Simulation summary

crystal & symmetry & theory & real part of the refractive index & refractive index anisotropy (Δn) \\
\hline
F$_{8}$Hf$_{7}$O$_{10}$ & P2$_{1}$/m, #11 & HSE06, of the electrons alone, at long wavelengths & 1.786 & 0.256 \\